First-principles data

Within DFT-PBEsol, RhSb [P63/mmc, no. 194] (remark: without LO-TO splitting) is found to have a highest zone-center phonon of 243 cm⁻¹.